When Zn2CdCaO4 [Amm2] is calculated with GGA-PBEsol, the hole mass (harmonic mean over directions) is 0.598 m_e.